{"compound": "Pb2STe", "space_group": "R-3m", "system": "neutral Te vacancy, 28-atom cell, from the pure elements", "method": "PBE", "formation energy [eV]": 2.03}
{"compound": "Pt2S2SeTe", "space_group": "P3m1, No. 156", "system": "neutral S-on-Pt antisite defect (next to 3 S and 3 Se), pure-element reservoirs, 24-atom supercell", "method": "rev-vdW-DF2", "formation energy [eV]": 1.77}
{"compound": "Al4PAs2Sb", "space_group": "Pm, No. 6", "system": "neutral As self-interstitial, pure-element reservoirs, 32-atom supercell", "method": "PET-OMat-S (machine-learned potential)", "formation energy [eV]": 2.46}
{"compound": "indium gallium nitride InGaN2", "space_group": "R3m, No. 160", "system": "neutral N vacancy (next to 3 Ga and 1 In), pure-element reservoirs, 28-atom supercell", "method": "PBE+D4", "remark": "doubtful: it includes the strain energy of another functional's geometry", "formation energy [eV]": 2.57}
{"compound": "1T-PtSSe", "system": "neutral S self-interstitial, pure-element reservoirs, 27-atom supercell", "method": "PBE+D3(BJ)", "formation energy [eV]": 2.63}
{"compound": "WMoSe2Te2", "space_group": "P3m1, No. 156", "system": "neutral Mo vacancy, pure-element reservoirs, 24-atom supercell", "method": "rev-vdW-DF2", "formation energy [eV]": 3.66}
{"compound": "ScInGaAlN4", "space_group": "P2/m, No. 10", "system": "neutral Sc-on-In antisite defect, pure-element reservoirs, 32-atom supercell", "method": "PBE", "remark": "doubtful: it includes the strain energy of another functional's geometry", "formation energy [eV]": -4.95}
{"compound": "cerium zirconium sulfide Ce2ZrS6", "space_group": "P-3m1, No. 164", "system": "neutral Ce-on-Zr antisite defect, pure-element reservoirs, 36-atom supercell", "method": "MACE-MPA-0 (machine-learned potential)", "formation energy [eV]": -1.24}
{"compound": "Ge2As2Te5", "space_group": "P-3m1", "system": "neutral As vacancy, 36-atom cell, from the pure elements", "method": "rev-vdW-DF2", "remark": "doubtful", "formation energy [eV]": 0.51}
{"compound": "Ru-Rh compound Ru11Rh", "space_group": "Amm2, No. 38", "system": "neutral H interstitial defect, ruthenium-rich, 36 atoms/cell", "method": "r2SCAN+D3(BJ)-ATM", "remark": "doubtful: it includes the strain energy of another functional's geometry", "formation energy [eV]": 0.24}
{"compound": "Te5Se7", "space_group": "P1, No. 1", "system": "neutral Te vacancy (site 2 of 5), selenium-rich, 36 atoms/cell", "method": "PBE", "remark": "doubtful: it includes the strain energy of another functional's geometry", "formation energy [eV]": 0.44}
{"compound": "strontium hafnium ruthenium silicide SrHfRu2Si2", "space_group": "P4mm, No. 99", "system": "neutral Ru-on-Hf antisite defect, pure-element reservoirs, 24-atom supercell", "method": "r2SCAN", "remark": "doubtful: it includes the strain energy of another functional's geometry", "formation energy [eV]": 2.39}
{"compound": "cadmium scandium oxide CdSc2O4", "space_group": "Fd-3m, No. 227", "system": "neutral Sc vacancy, pure-element reservoirs, 28-atom supercell", "method": "PBEsol", "formation energy [eV]": 13.53}
{"compound": "scandium aluminum nitride Sc4AlN5", "space_group": "R-3m, No. 166", "system": "neutral Sc vacancy (site 2 of 2), pure-element reservoirs, 40-atom supercell", "method": "PET-OMat-S (machine-learned potential)", "formation energy [eV]": 9.25}
{"compound": "Si4GeSn3", "space_group": "Cm", "system": "neutral Sn-on-Ge antisite, 32-atom cell, from the pure elements", "method": "r2SCAN", "remark": "doubtful: it includes the strain energy of another functional's geometry", "formation energy [eV]": -0.04}
{"compound": "Al2TeSe", "system": "neutral Te-on-Se antisite defect in a sheet, pure-element reservoirs, 36-atom supercell", "method": "PBE+D3(BJ)", "remark": "doubtful: it includes the strain energy of another functional's geometry", "formation energy [eV]": 0.63}